Formula & Space group & Case & Functional & Result \\
\hline
fluorite-type platinum dialuminide & Fm-3m, cubic & W replacing Pt, 1 in 8 & LDA & density of states within about 0.4 eV of the Fermi energy 0.474 states/eV per atom \\
WS2 & Pmn21 & - & r2SCAN+D3(BJ) & density of states within about 0.4 eV of the Fermi energy 0.273 states/eV per atom \\
Heusler SnCo2Mn & - & Nb replacing Sn, 1 in 8 & r2SCAN & density of states within about 0.4 eV of the Fermi energy 0.508 states/eV per atom; DOS spin polarization near EF 5.77 %; M_tot per cell 41.74 μ_B; highest spin magnetic moment among all atomic sites 3.603 μ_B \\
SnNiSrSi & Pm, monoclinic & - & optB86b-vdW & density of states within about 0.4 eV of the Fermi energy 0.476 states/eV per atom \\